DFT results

amorphous In-Ga-Zn oxide (In:Ga:Zn = 4:1:1), O atom (bonded to 1 In, 2 Ga and 1 Zn; 3.39 Å from the defect) at an O vacancy holding one H (charge -1; as H on metal; the missing O was bonded to 3 In and 1 Zn; nearest metals Ga at 1.7 Å, In at 1.7 Å, In at 2.5 Å, In at 2.9 Å and Zn at 3.2 Å) / LAK on r²SCAN geometries (remark: such values missed their lab check; a learned potential made the glass; metals trap two of the electrons, and in HSE06 such forms are almost never as stable as charge +1) / ¹⁷O quadrupole coupling constant (C_Q): 1.58 MHz
amorphous form of InGaZnO4, O atom (bonded to 2 In and 2 Zn; 2.10 Å from the defect) at interstitial H (charge -1; as a hydroxyl; nearest metals Zn at 2.3 Å, In at 2.4 Å, Zn at 2.4 Å, Zn at 2.5 Å and Zn at 2.8 Å) / r²SCAN (remark: such values missed their lab check; a learned potential made the glass; it may ionize in a larger cell; metals trap two of the electrons, and in HSE06 such forms are almost never as stable as charge +1; includes a lasting rearrangement of the glass) / ¹⁷O quadrupole coupling constant (C_Q): 1.20 MHz / quadrupole asymmetry parameter η: 0.33
B_Se defect in a free-standing 2H-MoSe2 monolayer / r²SCAN+rVV10 (remark: such values missed their lab check) / donor level (+/0) above E_v: -0.20 eV / donor level (+/0) below E_c: 1.77 eV / defect level ε(+1/0) with respect to the vacuum level: -5.78 eV / acceptor level (0/-) above E_v: 0.64 eV / acceptor level (0/-) below E_c: 0.93 eV / defect level ε(0/-1) with respect to the vacuum level: -4.94 eV
CHCOH adsorbed on Ru(10-15) / rev-vdW-DF2 / change in zero-point energy upon adsorption: 0.02 eV / net charge of the adsorbed species by Bader analysis: -0.63 e / adsorption-induced work function change at a coverage of one adsorbate per 1.35 nm²: -0.16 eV / highest adsorbate normal-mode frequency (harmonic approximation): 3624 cm⁻¹
uncovered (111) face of palladium, N atom (in C2H6N; bonded to 2 C, and to 2 Pd of the surface) of the adsorbed product of the step SiMe3(NMe2) → SiMe3* + NMe2*, coverage 0.95 per nm² / PBEsol ΔSCF on r²SCAN+rVV10 geometries (remark: not checked against measurements; the product may have lower forms) / N 1s BE shift from N attached to 2 C and one Si in TMSDMA vapor, after addition of the adsorbate-free substrate's work function: -0.29 eV
the reaction Ir(cod)Cp(g) + 5/11 (CH3)3CNH2(g) → Ir(s) + 1.795 cod(g) + 5/11 HCN(g), cod: 1,5-cyclooctadiene / CCSD(T) with measured sublimation enthalpies / 298 K reaction enthalpy: 1.03 eV
gaseous VCl3(NMe2), name: trichloro(dimethylamido)vanadium / PBE0-D3(BJ)//ωB97X-D3(BJ) (remark: not checked against measurements; the double hybrid and the other functionals disagree) / adiabatic ionization potential: 8.38 eV
Al2Cu (I4/mcm), random distribution of interstitial hydrogen, 2.9 per 100 lattice sites / LDA on PBEsol geometries / DOS at E_F: 0.32 states/(eV atom)
diamond cubic Si (Fd-3m), Ge on a lattice site complexed with a monovacancy, charge -1, spin 3/2, about C3v symmetry, nucleus: Si with 4 Si at 2.36 to 2.37 Å, 2.36 Å from the atom with the most spin, mean of 6 alike / HSE (remark: the ground state is unsure; the isotropic part lacks core polarization) / ²⁹Si isotropic hyperfine coupling constant: -3.78 MHz / anisotropic part b of the silicon-29 hyperfine interaction (where A∥ = a + 2b): -1.30 MHz
P21/c ZrO2 with 6.25% of the cations replaced by Ca, charge-balanced by O vacancies at 3.12% site concentration, clamped to the polar phase's (111) plane at +2% biaxial strain, in its own lowest orientation, one quasi-random Zr30Ca2O62 cell / r²SCAN+rVV10 (remark: not checked against measurements) / mean strain-clamped static permittivity, electronic plus ionic: 20.9 / out-of-plane static dielectric constant (constant strain, long axis ~55° and twofold axis ~55° from the film normal, normal inside the obtuse angle): 21.2 / one third of the trace of the optical dielectric tensor: 4.89 / lowest principal static dielectric constant at constant strain: 18.5 / middle principal static relative permittivity at fixed strain: 21.7 / maximum principal value of the clamped static dielectric tensor (constant strain): 22.6
the reaction CH2CHCH* + O* → CHCHCH* + OH* on Co(0001) / optB88-vdW//rev-vdW-DF2 (remark: not checked against measurements) / reaction energy at infinite separation of the adsorbed species: 0.22 eV
H interstitial in amorphous Ga-Zn-O (Ga:Zn = 5:1) / HSE (remark: a learned potential made the glass; not checked against measurements) / σ over sites of the lowest single-hop barrier, proton hopping to another O, charge +1: 0.22 eV / lowest single-hop barrier, standard deviation over sites (q = -1, H moves among the metals): 0.34 eV / site-to-site standard deviation of the minimum single-hop barrier from metal-bound H to a hydroxyl, q = -1: 0.34 eV
Rh (Fm-3m), Li replacing Rh at the peak of the γ-surface path for a 1/6[11-2] displacement on (111) / r²SCAN (remark: not checked against measurements) / segregation energy at the site closest to the fault plane (negative = bound): -0.104 eV / change in fault energy per 1% of sites, estimated for a dilute random solid solution: -6.7 mJ/m²
alpha-Al2O3 (R-3c), C incorporated on the Al sublattice complexed with an Al-site vacancy, charge -1, spin 1/2, about C1 symmetry, nucleus: O with 4 Al at 1.86 to 2.05 Å, 2.32 Å from the atom with the most spin / HSE / p-projected spin magnetization within the atom's PAW sphere: 0.107 electrons
silylated α-cristobalite SiO2(101) (OSiMe3 coverage 2.4 nm⁻², OH coverage 2.4 nm⁻²), band of the rock of CH3 bonded to Si (mixed with the antisymmetric Si-C stretch of CH3 bonded to Si; motion of the slab's own bonds; the 3rd highest in wavenumber of 3 such; 12 modes per cell), 1.6 nm² cell / r²SCAN+rVV10 (remark: such values missed their lab check in r2SCAN+rVV10; one of several forms of this termination; less sure, as it couples to atoms that were held) / harmonic vibrational frequency of the band's lowest mode: 670 cm⁻¹ / highest harmonic frequency in the band: 714 cm⁻¹
Al/V co-substituted rutile TiO2 (1 Al and 1 V per 8 f.u., each replacing one Ti), lowest arrangement found, stress-free, space group P1, the ideal rutile cell's axes a ≤ b / GGA-PBEsol (remark: not checked against measurements; undoped rutile TiO2 comes out much too soft; includes local shifts around the defects) / polar displacement parallel to a averaged over titanium sites: 0.014 Å / mean polar displacement Δ_Ti along b: 0.018 Å / avg. Ti polar shift ∥ c: 0.034 Å